Q: What does DFT (PBE) give for GeN<sub>4</sub>Si<sub>2</sub> (Pm) (uniaxial strain ε = +1% along [010])?
A: The longest center-to-vertex distance in the Ge coordination polyhedron is 1.866 angstrom and the average Poisson strain is -0.185 %.